Crystal; Space group; Method; Largest atomic magnetic moment [μ_B]; Saturation magnetisation μ_0M_s [T]; Modulus of the electron spin polarization P(EF) [%]; Energy gain of the FM state over the most stable alternative spin configuration [meV per magnetic atom]
BaFe2Al9; P6/mmm; r2SCAN; 1.19; 0.00; 0.0; -29